{"formula": "famatinite-type InGa₃N₄", "case": "temperature: 300, mass of: In, mass: 69.7", "xc": "Boltzmann equation in the hybrid HSE06, with In's mass set to 69.7", "off-diagonal share of the phonon thermal conductivity at 300 K in an HSE06 BTE calculation with the mass of one atomic species changed [%]": 0.00, "relative contribution of four-phonon processes to the scattering of heat-carrying modes at 300 K, from the HSE06 Boltzmann transport equation with the atomic mass of one element modified [%]": 5.0, "phonon mean free path at 50% cumulative lattice thermal conductivity at 300 K (BTE, HSE06, one element's mass changed) [nm]": 245.6, "κL along a at 300 K (HSE06 BTE, one element's mass changed) [W m⁻¹ K⁻¹]": 131.34, "b-axis lattice thermal conductivity κ_lat at 300 K with mass substitution on one element (HSE06, phonon BTE) [W m⁻¹ K⁻¹]": 131.34, "c-axis lattice thermal conductivity κl at T = 300 K from Boltzmann transport with the HSE06 hybrid functional and a modified mass for one element [W m⁻¹ K⁻¹]": 123.86}
{"formula": "sodium cuprate(III) (NaCuO₂)", "sg": "C2/m", "case": "temperature: 300, mass of: Na, mass: 6.9", "xc": "Boltzmann equation in the hybrid HSE06, with Na's mass set to 6.9", "off-diagonal share of the phonon thermal conductivity at 300 K in an HSE06 BTE calculation with the mass of one atomic species changed [%]": 0.91, "relative contribution of four-phonon processes to the scattering of heat-carrying modes at 300 K, from the HSE06 Boltzmann transport equation with the atomic mass of one element modified [%]": 11.4, "phonon mean free path at 50% cumulative lattice thermal conductivity at 300 K (BTE, HSE06, one element's mass changed) [nm]": 42.9, "κL along a at 300 K (HSE06 BTE, one element's mass changed) [W m⁻¹ K⁻¹]": 6.55, "b-axis lattice thermal conductivity κ_lat at 300 K with mass substitution on one element (HSE06, phonon BTE) [W m⁻¹ K⁻¹]": 74.91, "c-axis lattice thermal conductivity κl at T = 300 K from Boltzmann transport with the HSE06 hybrid functional and a modified mass for one element [W m⁻¹ K⁻¹]": 6.86}
{"formula": "PdPtS₂", "sg": "Pmmm", "case": "temperature: 300, mass of: S, mass: 79.0", "xc": "Boltzmann equation in the hybrid HSE06, with S's mass set to 79", "off-diagonal share of the phonon thermal conductivity at 300 K in an HSE06 BTE calculation with the mass of one atomic species changed [%]": 0.00, "relative contribution of four-phonon processes to the scattering of heat-carrying modes at 300 K, from the HSE06 Boltzmann transport equation with the atomic mass of one element modified [%]": 6.0, "phonon mean free path at 50% cumulative lattice thermal conductivity at 300 K (BTE, HSE06, one element's mass changed) [nm]": 156.6, "κL along a at 300 K (HSE06 BTE, one element's mass changed) [W m⁻¹ K⁻¹]": 41.41, "b-axis lattice thermal conductivity κ_lat at 300 K with mass substitution on one element (HSE06, phonon BTE) [W m⁻¹ K⁻¹]": 59.17, "c-axis lattice thermal conductivity κl at T = 300 K from Boltzmann transport with the HSE06 hybrid functional and a modified mass for one element [W m⁻¹ K⁻¹]": 35.41}
{"formula": "perovskite barium stannate", "case": "temperature: 300, grain: 20, mass of: O, mass: 4.0", "xc": "Boltzmann equation in the hybrid HSE06, with O's mass set to 4", "off-diagonal share of the phonon thermal conductivity at 300 K in an HSE06 BTE calculation with the mass of one atomic species changed [%]": 3.16, "relative contribution of four-phonon processes to the scattering of heat-carrying modes at 300 K, from the HSE06 Boltzmann transport equation with the atomic mass of one element modified [%]": 9.7, "phonon mean free path at 50% cumulative lattice thermal conductivity at 300 K (BTE, HSE06, one element's mass changed) [nm]": 19.1, "κL along a at 300 K (HSE06 BTE, one element's mass changed) [W m⁻¹ K⁻¹]": 13.17, "b-axis lattice thermal conductivity κ_lat at 300 K with mass substitution on one element (HSE06, phonon BTE) [W m⁻¹ K⁻¹]": 13.17, "c-axis lattice thermal conductivity κl at T = 300 K from Boltzmann transport with the HSE06 hybrid functional and a modified mass for one element [W m⁻¹ K⁻¹]": 13.17}